Simulation summary

Fe4SbAs (space group P4mm) (-1.2% biaxial strain in the (110) plane) was studied in PBEsol, where its net spin moment equals 1.1 μ_B/atom.